Calculations on one vanadium atom on an unsupported 1T-phase HfS₂ monolayer with one sulfur vacancy on the upper side (adsorption from the upper side, relaxed) with r2SCAN+rVV10 (remark: this method missed its lab check) yield a height relative to the layer mid-plane (negative below) of 2.20 Å.